First-principles data

formula & space group & system & method & remark & total magnetic moment per atom [Bohr magnetons per atom] \\
\hline
CuGeF6 & No. 2 & -1% biaxial strain parallel to (001) & MS-B86bl & - & 0.12 \\
FeCs2F5 & No. 123 & - & r²SCAN+rVV10 & - & 0.00 \\
NiPt2Fe & No. 123 & - & SCAN & - & 1.30 \\
TaFePtPd & I-4m2 & +2% biaxial strain in the (001) plane & rVV10+SOC & - & 0.44 \\
C15 Ni2Y & - & using the lattice of CmNi2 & DFT (PBEsol) & - & 0.00 \\
NiCo3Nb2Si4 & No. 21 & - & DFT (PBEsol) & - & 0.03 \\
TiZrCrRu & P4mm & - & rev-vdW-DF2 & - & 0.37 \\
IrNi & Pm-3m & on the lattice of IrAl & HSE12 & - & 1.21 \\
Co2Pt2IrAl & P4mm & - & r2SCAN meta-GGA & - & 0.70 \\
CuNi3 & Fmmm & - & r2SCAN meta-GGA & - & 0.48 \\
Al2ZnNiEu & No. 107 & - & rVV10+U & - & 1.43 \\
Ag8Re & No. 139 & - & r²SCAN+rVV10 & - & 0.33 \\
Ir3Mn & No. 123 & +2.25% biaxial strain parallel to (110) & r2SCAN meta-GGA & not the ground state & 0.00 \\
ZnCo2Zr & No. 139 & at the lattice parameters of VCo2Zn & DFT (PBEsol) & - & 0.00 \\
NiAuCo & No. 107 & - & r²SCAN+SOC & - & 0.87 \\
GaTaMnC & No. 164 & - & PBEsol+SOC & - & 0.55 \\